Relaxed structures from a DFT study of interstitial Mg at the threading screw (c-type) dislocation in AlN (P63mc)

They can include metastable forms and reference structures, such as a clean host or a free molecule. Learned potentials proposed many of the starting structures, and made any amorphous part.

The host after the guest has left (336 Al and 336 N atoms), relaxed in r2SCAN:
672
Lattice="17.0646 -18.8737 2.4891 20.2065 18.8737 -2.4891 0 0 9.9566" pbc="T T T"
N 26.646 11.697 -1.438
N 17.379 11.669 -1.311
N 15.848 14.316 -1.283
N 20.456 11.704 -1.206
N 23.55 11.712 -1.25
N 18.904 14.414 -1.093
N 22.004 14.415 -1.058
Al 14.227 9.88 -0.992
Al 26.668 9.898 -0.898
Al 15.796 7.218 -0.812
Al 25.087 7.232 -0.774
Al 17.35 9.879 -0.751
Al 15.799 12.527 -0.788
N 20.44 17.117 -0.809
Al 20.446 9.898 -0.656
Al 23.55 9.909 -0.706
Al 25.119 12.59 -0.692
Al 17.338 4.502 -0.556
Al 23.526 4.524 -0.551
Al 18.892 7.192 -0.647
Al 21.989 7.209 -0.636
Al 18.895 12.59 -0.614
Al 22.004 12.596 -0.581
Al 20.435 4.503 -0.477
Al 17.33 15.276 -0.497
Al 20.449 15.285 -0.395
Al 18.887 1.808 -0.237
N 4.92 4.514 -0.117
Al 1.816 0.888 0.07
Al 4.906 0.888 0.077
Al 35.991 0.877 0.109
N 32.825 4.483 0.148
N 7.983 4.62 0.096
Al 14.124 -0.922 0.194
Al 7.944 0.932 0.242
Al 32.869 0.864 0.171
N 9.336 2.081 0.169
Al 26.536 -0.948 0.327
N 27.964 -2.096 0.352
N 9.6 7.211 0.415
Al 15.78 -3.578 0.487
Al 6.459 3.601 0.474
Al 25.076 -3.598 0.554
N 11.159 4.505 0.593
N 29.733 4.491 0.625
N 11.157 9.897 0.579
Al 11.062 1.501 0.671
N 29.746 -4.495 0.796
Al 12.676 -3.526 0.814
Al 31.322 3.51 0.831
Al 7.981 6.354 0.814
N 12.708 7.204 0.776
N 28.19 7.196 0.843
Al 26.602 -6.335 0.946
Al 29.64 -1.632 0.948
Al 9.449 3.775 0.883
N 14.256 9.896 0.908
N 7.983 -4.477 1.038
N 12.87 1.961 1.037
N 26.634 9.887 1.001
Al 28.026 -3.755 1.121
N 31.461 -1.974 1.141
N 26.605 4.515 1.084
N 14.277 4.552 1.102
N 15.811 7.209 1.087
N 25.068 7.213 1.121
N 17.358 9.897 1.146
N 15.808 12.589 1.105
Al 11.14 -6.278 1.161
N 9.569 -1.732 1.206
N 28.177 1.818 1.24
Al 11.117 6.304 1.179
Al 29.794 6.296 1.23
N 20.441 9.908 1.243
N 23.534 9.913 1.193
N 25.092 12.605 1.21
Al 9.578 -8.978 1.292
Al 29.731 -6.312 1.341
N 4.903 -4.465 1.331
N 17.335 4.475 1.343
N 23.501 4.521 1.345
N 18.89 7.188 1.252
N 21.974 7.209 1.263
Al 12.67 8.995 1.346
N 18.901 12.614 1.284
N 21.994 12.614 1.318
N 20.422 4.486 1.423
Al 28.225 8.993 1.437
N 17.342 15.315 1.395
Al 8.021 -6.29 1.531
Al 9.572 -3.611 1.494
N 6.433 -1.768 1.513
N 24.941 1.852 1.482
Al 14.219 11.683 1.518
N 20.446 15.311 1.502
N 34.367 -1.734 1.637
N 15.762 1.746 1.579
Al 12.701 3.679 1.562
Al 28.215 3.706 1.592
Al 14.232 6.341 1.586
Al 26.646 6.334 1.611
Al 15.784 9.002 1.639
Al 26.655 11.663 1.645
Al 31.337 -3.708 1.698
N 3.349 -1.762 1.654
N 18.864 1.771 1.664
N 21.944 1.786 1.66
Al 25.098 9.006 1.697
Al 17.328 6.295 1.816
Al 23.529 6.324 1.84
Al 18.89 8.99 1.803
Al 21.991 9.007 1.824
Al 17.342 11.682 1.767
Al 23.552 11.698 1.829
Al 15.769 14.371 1.781
Al 6.473 -3.602 1.9
Al 15.767 3.603 1.916
Al 25.051 3.654 1.937
Al 20.433 6.3 1.904
Al 20.444 11.696 1.87
N 17.306 -0.932 1.988
N 20.429 -0.924 1.977
N 23.529 -0.915 2.004
N 1.8 0.93 1.969
N 4.904 0.935 1.981
N 35.948 0.935 1.999
Al 18.883 14.389 1.984
Al 22 14.388 2.019
Al 3.358 -3.592 2.063
N 14.098 -0.978 2.115
N 7.946 0.944 2.105
N 32.715 0.992 2.101
Al 18.873 3.601 2.069
Al 21.972 3.612 2.071
Al 7.89 -0.883 2.21
N 26.568 -0.818 2.188
Al 10.682 -0.721 2.191
Al 14.134 0.944 2.187
Al 26.369 0.995 2.206
N 18.876 -14.369 2.31
N 18.884 -3.611 2.259
N 22.006 -3.606 2.29
Al 4.896 -0.906 2.321
Al 32.708 -0.943 2.277
Al 17.311 0.907 2.334
Al 23.476 0.916 2.341
Al 20.433 17.075 2.263
N 15.753 -14.368 2.382
N 20.442 -6.29 2.443
N 15.762 -3.618 2.383
N 25.133 -3.614 2.438
Al 1.795 -0.904 2.36
Al 35.937 -0.906 2.362
Al 28.978 0.65 2.393
Al 20.413 0.909 2.362
N 10.972 0.996 2.429
N 6.475 3.625 2.379
N 17.322 -11.683 2.492
N 20.434 -11.672 2.476
N 18.883 -8.984 2.512
N 17.328 -6.297 2.485
N 23.53 -11.637 2.609
N 15.773 -8.999 2.614
N 21.991 -8.97 2.559
N 23.561 -6.29 2.558
N 29.55 -0.989 2.629
N 14.204 -11.679 2.658
N 14.217 -6.336 2.677
N 12.646 -3.68 2.72
Al 15.75 -1.768 2.724
Al 18.881 -1.78 2.664
Al 21.998 -1.772 2.696
Al 3.358 1.788 2.657
Al 34.389 1.779 2.724
N 9.552 3.697 2.741
N 31.299 3.675 2.741
N 8.027 6.328 2.713
Al 17.329 -15.288 2.844
Al 20.429 -15.289 2.839
N 25.111 -8.979 2.759
Al 6.438 1.79 2.764
N 12.65 -8.987 2.86
N 26.667 -6.284 2.851
Al 20.45 -4.469 2.919
Al 25.093 -1.758 2.869
Al 14.229 -15.293 2.988
Al 18.885 -12.589 3.016
N 11.086 -11.672 2.952
Al 17.343 -4.475 2.962
Al 23.565 -4.46 3.03
N 28.173 -3.571 3.006
Al 9.494 1.851 3.04
Al 4.913 4.492 2.958
Al 15.784 -12.59 3.104
Al 21.978 -12.578 3.075
Al 17.344 -9.891 3.129
Al 20.438 -9.878 3.104
Al 18.896 -7.176 3.067
Al 21.992 -7.165 3.11
N 11.091 -6.298 3.062
N 11.158 6.276 3.079
N 29.754 6.338 3.13
Al 23.524 -9.858 3.235
N 9.54 -8.984 3.19
Al 15.802 -7.2 3.18
N 29.775 -6.274 3.233
Al 14.254 -4.535 3.166
Al 7.979 4.526 3.227
Al 32.903 4.54 3.189
N 12.71 8.966 3.245
Al 12.675 -12.586 3.332
Al 14.238 -9.886 3.299
Al 25.083 -7.176 3.313
Al 12.737 -1.956 3.309
Al 31.344 1.944 3.325
N 28.196 9.008 3.336
N 7.961 -6.323 3.432
Al 26.6 -4.475 3.394
N 9.429 -3.72 3.364
N 28.09 3.854 3.426
N 14.278 11.651 3.415
Al 26.634 -9.873 3.499
Al 12.689 -7.194 3.458
Al 28.084 -1.724 3.499
N 12.668 3.52 3.46
N 14.247 6.268 3.481
N 26.595 6.38 3.505
Al 9.567 7.194 3.486
N 15.812 8.967 3.536
N 26.639 11.684 3.545
Al 11.132 -9.885 3.592
Al 28.184 -7.183 3.641
N 31.316 -3.558 3.578
N 25.075 9.023 3.595
Al 11.109 -4.506 3.65
Al 11.074 4.495 3.691
Al 29.763 4.566 3.708
N 17.345 6.266 3.715
N 23.512 6.318 3.74
N 18.908 8.974 3.702
N 21.99 9.004 3.724
Al 11.125 9.883 3.658
N 17.383 11.663 3.662
N 23.549 11.715 3.729
N 15.874 14.336 3.669
Al 9.573 -7.199 3.815
N 6.431 -3.571 3.809
N 10.971 -1.376 3.789
N 29.6 1.489 3.795
N 15.782 3.56 3.807
N 25.021 3.667 3.83
N 20.436 6.28 3.804
N 20.459 11.699 3.771
Al 29.708 -4.492 3.862
N 26.569 1.222 3.925
Al 12.661 7.184 3.867
Al 28.216 7.224 3.914
N 18.924 14.395 3.885
N 22.015 14.413 3.92
N 3.339 -3.565 3.962
N 18.877 3.574 3.967
N 21.965 3.585 3.97
Al 14.23 9.864 3.989
N 7.908 -0.866 4.057
N 14.126 0.862 4.102
Al 26.661 9.892 4.084
Al 7.972 -4.587 4.154
Al 9.293 -2.051 4.192
N 4.882 -0.873 4.221
N 32.701 -0.854 4.189
N 17.308 0.875 4.226
N 23.521 0.89 4.234
Al 14.196 4.483 4.157
Al 26.569 4.638 4.192
Al 15.775 7.182 4.165
Al 25.069 7.248 4.206
Al 17.343 9.869 4.223
Al 15.807 12.534 4.169
N 20.479 17.107 4.163
N 1.787 -0.874 4.258
N 35.93 -0.872 4.253
N 20.422 0.883 4.259
Al 12.463 1.764 4.265
Al 27.947 2.205 4.269
Al 18.88 7.186 4.329
Al 21.976 7.214 4.346
Al 20.441 9.896 4.322
Al 23.544 9.915 4.273
Al 25.119 12.593 4.287
Al 4.903 -4.494 4.409
Al 17.31 4.49 4.42
Al 23.504 4.539 4.438
Al 18.901 12.578 4.363
Al 22.006 12.596 4.397
Al 31.002 -1.862 4.466
Al 20.421 4.5 4.501
Al 17.363 15.257 4.474
Al 6.435 -1.803 4.649
N 15.813 -1.823 4.619
N 18.904 -1.808 4.563
N 22.016 -1.799 4.595
N 3.388 1.814 4.557
Al 15.71 1.8 4.599
Al 25.066 1.845 4.644
N 34.464 1.833 4.61
Al 20.464 15.279 4.579
N 17.317 -15.255 4.743
N 20.43 -15.257 4.739
N 25.108 -1.891 4.69
Al 3.346 -1.801 4.737
Al 34.328 -1.802 4.665
N 6.523 1.812 4.665
Al 18.863 1.805 4.734
Al 21.981 1.806 4.741
N 20.466 -4.493 4.819
N 14.201 -15.245 4.879
N 18.884 -12.573 4.916
N 17.348 -4.503 4.861
N 23.601 -4.516 4.931
N 9.705 1.856 4.897
N 4.944 4.503 4.861
N 15.769 -12.569 5.004
N 21.993 -12.565 4.976
N 17.339 -9.89 5.028
N 20.446 -9.879 5.005
N 18.9 -7.189 4.968
N 22.013 -7.185 5.01
Al 1.831 0.889 5.045
N 23.556 -9.867 5.134
N 15.801 -7.222 5.079
N 14.279 -4.609 5.061
N 12.919 -2.07 5.143
Al 17.36 -0.884 5.06
Al 20.463 -0.884 5.058
Al 23.637 -0.914 5.095
Al 4.942 0.885 5.065
Al 36.01 0.889 5.062
N 8.062 4.516 5.117
N 32.919 4.634 5.086
Al 17.316 -17.085 5.15
N 12.659 -12.532 5.221
N 14.22 -9.871 5.197
N 25.14 -7.187 5.21
N 29.052 -1.814 5.228
Al 14.316 -0.925 5.221
Al 8.134 0.925 5.171
Al 32.988 0.883 5.195
N 31.583 2.08 5.213
N 26.763 -4.47 5.282
Al 18.912 -3.574 5.336
Al 18.881 -14.389 5.388
N 26.673 -9.89 5.397
N 12.66 -7.196 5.36
Al 15.809 -3.593 5.448
Al 22.032 -3.571 5.357
N 9.613 7.192 5.384
Al 15.781 -14.389 5.465
N 11.102 -9.871 5.492
N 28.246 -7.21 5.536
Al 20.455 -6.268 5.521
Al 6.482 3.582 5.468
Al 17.342 -11.69 5.57
Al 20.435 -11.681 5.554
Al 18.896 -8.978 5.589
Al 21.988 -8.968 5.64
Al 17.357 -6.28 5.558
Al 23.557 -6.271 5.641
N 11.097 -4.495 5.55
Al 25.136 -3.526 5.555
Al 11.19 -1.498 5.642
Al 29.848 1.437 5.613
N 11.181 4.498 5.584
N 29.724 4.542 5.606
N 11.161 9.87 5.557
Al 14.245 -11.668 5.729
Al 23.521 -11.662 5.696
Al 15.808 -8.996 5.693
N 9.545 -7.189 5.715
Al 25.094 -8.974 5.835
Al 14.282 -6.341 5.769
N 29.861 -4.56 5.753
Al 12.811 -3.767 5.847
Al 9.582 3.526 5.804
Al 31.428 3.829 5.831
Al 8.021 6.294 5.784
N 12.706 7.182 5.763
N 28.183 7.225 5.817
Al 12.691 -8.983 5.938
Al 26.666 -6.268 5.918
N 14.266 9.863 5.887
Al 11.14 -11.658 6.04
Al 28.311 -3.514 6.017
N 9.379 -1.954 6.004
N 14.266 4.48 6.039
N 26.642 9.914 5.984
Al 11.139 -6.293 6.125
N 7.971 -4.542 6.058
N 28.115 1.928 6.104
N 26.603 4.556 6.1
N 15.809 7.179 6.061
N 25.068 7.227 6.105
N 17.368 9.868 6.122
N 15.846 12.525 6.069
N 12.685 1.732 6.202
Al 11.114 6.279 6.169
Al 29.774 6.329 6.212
N 18.898 7.178 6.23
N 21.985 7.197 6.246
N 20.449 9.9 6.223
N 23.537 9.919 6.172
N 25.104 12.618 6.186
Al 9.58 -8.979 6.267
Al 29.752 -6.322 6.33
N 4.905 -4.46 6.309
N 17.341 4.473 6.322
N 23.533 4.481 6.34
Al 12.674 8.975 6.324
N 18.913 12.6 6.266
N 22.003 12.614 6.297
N 31.489 -1.862 6.422
N 20.438 4.476 6.403
Al 28.227 9.014 6.416
N 17.368 15.298 6.387
Al 8.016 -6.331 6.534
Al 9.551 -3.674 6.523
N 6.483 -1.74 6.545
N 25.142 1.723 6.549
N 15.817 1.772 6.503
Al 12.68 3.614 6.493
Al 14.228 6.292 6.54
Al 14.244 11.644 6.488
N 20.465 15.308 6.48
N 3.374 -1.76 6.638
N 34.478 -1.787 6.564
N 18.896 1.77 6.635
N 22.003 1.768 6.641
Al 28.168 3.677 6.572
Al 26.645 6.355 6.592
Al 15.79 8.975 6.613
Al 26.678 11.7 6.623
Al 31.364 -3.708 6.66
Al 25.103 9.02 6.676
Al 17.366 11.645 6.745
Al 29.89 -1.075 6.793
Al 17.334 6.289 6.795
Al 23.546 6.303 6.816
Al 18.9 8.977 6.782
Al 22.001 9 6.802
Al 20.457 11.689 6.85
Al 23.564 11.704 6.807
Al 15.847 14.263 6.777
Al 6.48 -3.597 6.879
N 1.847 0.929 6.945
Al 15.776 3.605 6.894
Al 25.104 3.582 6.895
Al 20.442 6.291 6.882
N 17.343 -17.054 7.045
Al 3.367 -3.591 7.044
N 23.63 -0.951 7.005
N 17.357 -0.932 6.965
N 20.47 -0.926 6.96
Al 26.753 0.743 7.049
N 4.955 0.936 6.96
N 33.114 0.888 7.047
N 36.052 0.929 6.965
Al 18.885 3.598 7.044
Al 21.992 3.595 7.049
Al 18.91 14.377 6.963
Al 22.018 14.388 6.997
N 14.309 -0.943 7.087
N 8.157 0.981 7.09
N 18.902 -3.611 7.237
Al 8.116 -0.941 7.156
Al 32.967 -0.939 7.234
Al 11.578 0.711 7.182
N 30.219 0.727 7.24
Al 14.366 0.883 7.199
Al 20.473 17.071 7.246
N 18.889 -14.37 7.289
N 22.023 -3.616 7.26
Al 1.825 -0.904 7.337
Al 4.938 -0.904 7.304
Al 36 -0.912 7.325
Al 17.357 0.908 7.306
Al 20.451 0.906 7.336
Al 23.565 0.884 7.293
N 15.774 -14.361 7.366
N 20.451 -6.295 7.421
N 15.787 -3.62 7.355
N 26.973 -1.107 7.386
N 11.275 -1.008 7.41
N 6.497 3.621 7.364
N 17.333 -11.678 7.47
N 20.444 -11.679 7.455
N 18.89 -8.986 7.49
N 21.999 -8.984 7.539
N 17.34 -6.298 7.46
N 23.566 -6.306 7.54
N 25.153 -3.645 7.462
N 23.553 -11.674 7.592
N 14.232 -11.634 7.63
N 15.785 -8.985 7.593
Al 18.914 -1.78 7.644
Al 3.395 1.788 7.632
Al 31.655 1.882 7.641
N 25.114 -9.001 7.732
N 14.235 -6.322 7.67
N 12.705 -3.697 7.707
Al 15.825 -1.785 7.744
Al 22.041 -1.783 7.652
Al 6.514 1.772 7.7
Al 34.558 1.781 7.743
N 9.61 3.681 7.709
N 31.345 3.706 7.696
N 8.039 6.337 7.675
Al 17.341 -15.289 7.823
Al 20.444 -15.291 7.816
N 12.655 -8.973 7.839
N 26.679 -6.348 7.806
Al 25.234 -1.791 7.754
Al 14.238 -15.276 7.947
N 11.095 -11.651 7.947
Al 17.358 -4.479 7.936
Al 20.462 -4.472 7.893
N 28.303 -3.729 7.902
Al 4.926 4.485 7.94
Al 18.892 -12.59 7.994
Al 18.902 -7.178 8.045
N 11.096 -6.271 8.027
Al 23.564 -4.478 7.999
Al 12.767 -1.852 8.014
Al 15.793 -12.579 8.076
Al 21.988 -12.591 8.056
Al 17.35 -9.888 8.108
Al 20.442 -9.884 8.083
Al 21.996 -7.177 8.087
N 11.161 6.299 8.07
N 29.738 6.288 8.113
Al 23.533 -9.884 8.21
N 9.542 -8.96 8.169
Al 15.814 -7.192 8.167
N 29.793 -6.342 8.234
Al 14.285 -4.518 8.193
Al 8.008 4.539 8.156
Al 32.927 4.528 8.212
N 12.71 8.982 8.223
Al 12.72 -12.51 8.322
Al 14.251 -9.86 8.28
Al 25.086 -7.202 8.281
Al 26.648 -4.551 8.283
Al 9.525 1.959 8.293
N 28.198 8.997 8.316
Al 12.693 -7.181 8.431
N 8.001 -6.263 8.429
N 9.584 -3.519 8.42
N 12.819 3.72 8.362
N 14.286 6.326 8.441
N 14.264 11.672 8.388
Al 26.635 -9.895 8.475
N 31.412 -3.766 8.541
Al 28.114 -2.025 8.5
N 28.143 3.619 8.471
N 26.623 6.336 8.489
Al 9.567 7.197 8.47
N 15.818 8.993 8.513
Al 11.132 -9.864 8.574
Al 28.186 -7.218 8.623
Al 11.182 -4.49 8.649
N 25.086 9.013 8.573
Al 11.12 9.88 8.637
Al 11.145 4.512 8.651
Al 29.804 4.503 8.691
N 17.357 6.278 8.697
N 23.532 6.3 8.713
N 18.912 8.979 8.682
N 21.997 9 8.701
Al 9.59 -7.177 8.806
Al 29.756 -4.573 8.843
N 6.463 -3.555 8.77
N 11.282 1.364 8.777
N 15.811 3.574 8.803
N 25.063 3.601 8.79
N 20.447 6.281 8.782
Al 12.677 7.202 8.833
N 3.36 -3.564 8.943
N 29.887 -1.281 8.872
N 18.895 3.575 8.943
N 21.979 3.58 8.948
Al 28.226 7.211 8.902
Al 30.175 0.488 9.008
N 14.339 0.864 9.046
Al 8.055 -4.476 9.113
N 8.128 -0.862 9.07
N 32.938 -0.867 9.108
N 26.557 0.867 9.084
Al 9.804 -1.755 9.218
N 1.819 -0.874 9.237
N 4.94 -0.871 9.197
N 35.988 -0.874 9.232
N 17.356 0.875 9.204
N 20.427 0.878 9.233
N 23.486 0.863 9.186
Al 12.958 2.051 9.182
Al 14.275 4.59 9.155
Al 26.601 4.592 9.159
Al 31.558 -2.07 9.266
Al 4.934 -4.481 9.385
Al 27.811 2.068 9.423
N 18.869 -1.81 9.544
N 3.361 1.817 9.532
Al 6.545 -1.795 9.566
N 15.733 -1.809 9.646
N 21.977 -1.82 9.551
N 6.446 1.829 9.595
Al 15.811 1.806 9.639
Al 25.006 1.829 9.561
N 34.415 1.812 9.646
N 17.336 -15.254 9.725
N 20.446 -15.256 9.717
Al 3.386 -1.799 9.709
N 25.06 -1.848 9.67
Al 34.439 -1.808 9.691
Al 21.97 1.808 9.716
N 31.288 1.756 9.662
N 17.318 -4.496 9.84
N 20.44 -4.496 9.796
N 14.222 -15.255 9.857
N 18.886 -12.57 9.894
N 18.884 -7.186 9.947
N 23.547 -4.515 9.899
N 12.552 -1.857 9.871
N 15.772 -12.563 9.978
N 21.995 -12.572 9.956
N 17.33 -9.881 10.008
N 20.44 -9.879 9.984
N 21.995 -7.188 9.987
Al 17.318 -0.882 10.049
Al 20.432 -0.888 10.032
Al 17.374 -17.085 10.131
N 23.544 -9.878 10.107
N 15.773 -7.193 10.065
N 14.197 -4.513 10.084
Al 23.518 -0.896 10.061
N 12.671 -12.543 10.224
N 14.215 -9.868 10.18
N 25.097 -7.226 10.181
N 26.626 -4.615 10.18
N 12.643 -7.19 10.33
Al 18.887 -3.576 10.315
Al 21.991 -3.576 10.345
Al 15.795 -14.379 10.436
Al 18.894 -14.385 10.366
N 26.666 -9.89 10.376
Al 17.342 -11.683 10.548
Al 20.436 -11.681 10.532
N 11.095 -9.879 10.471
N 28.219 -7.213 10.524
Al 17.341 -6.273 10.542
Al 20.44 -6.27 10.499
N 11.074 -4.496 10.543
Al 18.89 -8.976 10.568
Al 21.982 -8.971 10.616
Al 23.534 -6.279 10.615
Al 14.251 -11.664 10.719
Al 23.523 -11.668 10.666
Al 15.796 -8.979 10.674
N 9.547 -7.184 10.703
Al 14.238 -6.29 10.742
Al 25.075 -8.994 10.814
Al 12.684 -8.978 10.917
Al 11.13 -11.673 11.013
N 17.321 -17.058 12.033
